First-principles data

r2SCAN+rVV10 gives Ba2AuBi [Fm-3m] a K_0 of 35 GPa.
r2SCAN meta-GGA gives Ho5In2Te2 [Cmce] a K_0 of 64 GPa.
r2SCAN meta-GGA predicts that Ti6Si2B [P-62m] has a K_0 of 158 GPa.
r2SCAN meta-GGA predicts that SrIr4B4 [P42/n] has a K_0 of 229 GPa.